DFT results

When tetragonal Hf3Fe (P4/mmm) is calculated with MS0, the ΔHf is -0.15 eV per atom.